Simulation summary

PbTeO3 (P21/c) | PBEsol | orientationally averaged effective hole mass (harmonic average): 1.252 m_e
AgHF2 (P63/mmc), +1.6% biaxial strain in the (0001) plane | PBEsol (remark: doubtful) | orientationally averaged effective hole mass (harmonic average): 4.742 m_e
TlVF$_8$ (Amm2), uniaxial ε_[001] = +2%, ε$_⊥$ = 0 | BEEF-vdW (remark: doubtful) | orientationally averaged effective hole mass (harmonic average): 0.989 m_e
HgPbZn$_2$S$_3$Se (Cm) | r2SCAN+rVV10 | orientationally averaged effective hole mass (harmonic average): 0.500 m_e
C$_3$H$_3$N$_7$S$_3$ (P$\bar{1}$) | rVV10 (remark: doubtful) | orientationally averaged effective hole mass (harmonic average): 5.841 m_e
Ca3PClBr2 (P4/mmm) | SCAN | orientationally averaged effective hole mass (harmonic average): 0.457 m_e
TiRhCoGe (R3m), (0001)-plane biaxial strain: -1.6% | PBEsol (remark: doubtful: the gap is so narrow that the bands may be inverted) | orientationally averaged effective hole mass (harmonic average): 0.423 m_e
ZnGeO$_3$ (R$\bar{3}$c), keeping the ZnSnO$_3$ lattice | r2SCAN | orientationally averaged effective hole mass (harmonic average): 2.756 m_e
InAl$_2$As$_3$ (Imm2), uniaxial ε_[001] = +2%, ε$_⊥$ = 0 | LDA | orientationally averaged effective hole mass (harmonic average): 0.160 m_e | strain energy: 3.021 meV/atom | uniaxial stress (+ tensile, − compressive): 2.011 GPa
C8H6N2S6 (P21/c), at 2 GPa | LDA | orientationally averaged effective hole mass (harmonic average): 0.914 m_e
Mg8SeTe7 (Pmm2) | SCAN | orientationally averaged effective hole mass (harmonic average): 0.473 m_e
MgAg$_2$SiTe$_4$ (I$\bar{4}$2m), under uniaxial strain of -1% in the [110] direction | r2SCAN | orientationally averaged effective hole mass (harmonic average): 0.288 m_e | strain energy: 0.421 meV/atom | uniaxial stress (+ tensile, − compressive): -0.419 GPa
CO$_2$ (P4$_2$/mnm) | r2SCAN+rVV10+SOC (remark: doubtful) | orientationally averaged effective hole mass (harmonic average): 3.078 m_e
Hf$_2$SnS$_3$Se$_3$ (P3m1) | r2SCAN+rVV10 | orientationally averaged effective hole mass (harmonic average): 0.286 m_e
Zr$_3$GeO$_8$ (I$\bar{4}$2m), under 1.5 GPa | r2SCAN | orientationally averaged effective hole mass (harmonic average): 1.985 m_e
FrCrS$_2$ (R$\bar{3}$m) | PBEsol | orientationally averaged effective hole mass (harmonic average): 1.013 m_e | Hill-averaged shear modulus G$_H$: 36.41 GPa | VRH-averaged elastic modulus E: 90.67 GPa | elastic constant C$_{11}$: 114.8 GPa | elastic constant C$_{12}$: 31.64 GPa | elastic constant C$_{13}$: 32.08 GPa
Be$_4$Zn$_2$Se$_5$Te (P3m1) | LDA | orientationally averaged effective hole mass (harmonic average): 0.365 m_e
Al3PAs2 (I-4m2) | PBEsol | orientationally averaged effective hole mass (harmonic average): 0.268 m_e | Hill-averaged shear modulus G$_H$: 41.41 GPa | VRH-averaged elastic modulus E: 105.3 GPa | elastic constant C$_{11}$: 140.7 GPa | elastic constant C$_{12}$: 32.37 GPa
ZrTeSe4 (C2/m) | v2-sregTM | orientationally averaged effective hole mass (harmonic average): 0.211 m_e
Li$_2$BaNb$_2$O$_7$ (I4/mmm) | SCAN | orientationally averaged effective hole mass (harmonic average): 1.593 m_e
Cd$_4$SnSiO$_8$ (P2/m), under 4.5 GPa | LAK | orientationally averaged effective hole mass (harmonic average): 5.735 m_e
Pb$_4$ZnS$_4$Te (I4/m) | r2SCAN | orientationally averaged effective hole mass (harmonic average): 0.410 m_e
half-Heusler TiNiGe, under uniaxial strain of +0.8% in the [111] direction | LDA | orientationally averaged effective hole mass (harmonic average): 0.884 m_e | strain energy: 0.592 meV/atom | uniaxial stress (+ tensile, − compressive): 2.075 GPa
B$_5$AlN$_4$P$_2$ (R3), (0001)-plane biaxial strain: -1% | rSCAN | orientationally averaged effective hole mass (harmonic average): 0.756 m_e | strain energy: 3.991 meV/atom | average in-plane normal stress (+ tensile, − compressive): -7.078 GPa
Zn2SeTe (P3m1) | PBEsol | orientationally averaged effective hole mass (harmonic average): 0.280 m_e
Li3AsS3Te (R3m) | PBEsol | orientationally averaged effective hole mass (harmonic average): 1.608 m_e | Hill-averaged shear modulus G$_H$: 4.51 GPa | VRH-averaged elastic modulus E: 11.56 GPa | elastic constant C$_{11}$: 17.59 GPa | elastic constant C$_{12}$: 6.04 GPa
K$_6$O$_2$ClBr (Cmmm) | TASK | orientationally averaged effective hole mass (harmonic average): 1.888 m_e
CaBiSe$_2$Br (C2/m), (001) biaxial strain, ε$_∥$ = +1.5%, ε$_⊥$ = 0 | PBEsol | orientationally averaged effective hole mass (harmonic average): 2.154 m_e | strain energy: 2.817 meV/atom | average in-plane normal stress (+ tensile, − compressive): 1.053 GPa
LaFCl$_2$ (R3m), under uniaxial strain of +0.5% in the [1$\bar{1}$00] direction | r2SCAN+D3(BJ) | orientationally averaged effective hole mass (harmonic average): 1.137 m_e | strain energy: 0.121 meV/atom | uniaxial stress (+ tensile, − compressive): 0.418 GPa
Ag$_2$SiSeTe$_2$ (Cmc2$_1$) | r2SCAN | orientationally averaged effective hole mass (harmonic average): 0.586 m_e
Ga$_6$AlPSb$_6$ (Imm2), (001)-plane biaxial strain: -3% | r2SCAN | orientationally averaged effective hole mass (harmonic average): 0.175 m_e | strain energy: 16.20 meV/atom | average in-plane normal stress (+ tensile, − compressive): -3.286 GPa
YAlCl$_6$ (C2), (001)-plane biaxial strain: -2% | r2SCAN+D3(BJ) | orientationally averaged effective hole mass (harmonic average): 1.771 m_e | strain energy: 4.912 meV/atom | average in-plane normal stress (+ tensile, − compressive): -1.379 GPa